Computed values

Rh7Ir3 (space group C2/m) was studied in DFT-r2SCAN, where its shear modulus equals 185 GPa and its Young's modulus equals 464 GPa. Ho3GeSi4 (space group P-62c) was studied in DFT-PBEsol, where its volume equals 19 Å³ per atom. Within r2SCAN+rVV10, Sc2GeTe4 (100) (space group C2/m) (remark: may be polar) is found to have a surface energy of 0.6 J/m². Within r2SCAN+rVV10, Lu4SiS3 (space group I4/mmm) is found to have a net magnetic moment of 0.0 μB per atom. Within DFT-HSE06, SnHfO4 (space group Cmmm) is found to have a complexity factor of the electrons in HSE06 of 1, an electron mass in HSE06, in the lightest direction of 0.34 mₑ, an electron mass in HSE06, in the heaviest direction of 0.43 mₑ, a least vertical distance from the electrons' band to the next, near its edge, in HSE06 of 2.08 eV, an assured complexity factor of the electrons in HSE06 of 1 and an assured density-of-states mass of the electrons in HSE06 of 0.36 mₑ. Within r2SCAN+rVV10, InPS4 (space group I-4) is found to have a net magnetic moment of 0.0 μB per atom. InCd2AgS4 (space group Cm) was studied in DFT-r2SCAN, where its volume equals 25 Å³ per atom. Within DFT-r2SCAN, kesterite-type ZnCu2GeS4 is found to have an electronic permittivity by r2SCAN of 8.24. In experiments on ZnCu2GeS4 (phase not stated), the electronic permittivity is 6.3 (Sellmeier extrapolation to infinite wavelength, spectroscopic ellipsometry). Ta5Se2 (space group I4/mmm) was studied in r2SCAN+D4, where its elongation of the equilibrium shape equals 1, its flatness of the equilibrium shape equals 8.19, its share of the equilibrium shape on its main form of face equals 81 %, its mean surface energy of the equilibrium shape equals 0.50 J/m² and its sphericity of the equilibrium shape equals 0.49. Within G0W0@r2SCAN (with r2SCAN's spin-orbit coupling added), CdSr3S4 (space group P-43m) is found to have a computed least direct gap by G0W0 with spin-orbit coupling of 3.92 eV and a computed excess of the least direct gap over the band gap by G0W0 with spin-orbit coupling of 0.10 eV. Substitutional Mg on the Ga site in hexagonal Ga2S3 (space group P61) was studied in the study of a defect (r2SCAN, against HSE06's band edges, with one trapped carrier's self-interaction removed), where its defect's formation energy in mid-gap, under the growth that favours it equals 0.41 eV. Chevrel phase Mo6HoSe8 (10-11) (slab: large) was studied in DFT-r2SCAN, where its adsorption energy of OH by r2SCAN equals -0.968 eV.